Computed values

Q: What does DD-RSH-CAM give for a substitutional Cd impurity ($\mathrm{Cd_{C}}$) in cubic carbon (Fd$\bar{3}$m)?
A: The distance between Cd and its nearest neighbor C in the -1 charge state is 1.89 Å, the off-center displacement of Cd (charge state -1) is 0.03 Å, the distance between Cd and its nearest neighbor C in the -2 charge state is 1.90 Å and the off-center displacement of Cd (charge state -2) is 0.01 Å.

Task: estimate the r²SCAN result for a Cd-on-Si substitution ($\mathrm{Cd_{Si}}$) in 3C-silicon carbide (F$\bar{4}$3m).
Answer: distance between Cd and its nearest neighbor C in the 0 charge state 2.13 Å, off-center displacement of Cd (charge state 0) 0.03 Å, distance between Cd and its nearest neighbor C in the -1 charge state 2.14 Å, off-center displacement of Cd (charge state -1) 0.02 Å, distance between Cd and its nearest neighbor C in the -2 charge state 2.16 Å and off-center displacement of Cd (charge state -2) 0.00 Å